Computed values

monoclinic Ge1 Lu2 O7 Si1 (Cm)
functional: HSE
remark: doubtful: it includes the strain energy of another functional's geometry
energy of mixing ΔE_mix (reference states: Lu2Si2O7 and Lu2Ge2O7, both in space group C2/m): 5.523 meV/atom